According to MACE-MPA-0 (machine-learned potential), monoclinic Ta3VO10 (space group #6) has a volume of 14 Å³ per atom.
According to MACE-MPA-0 (machine-learned potential), hexagonal EuAlGe (space group #187) has a volume of 24 Å³ per atom.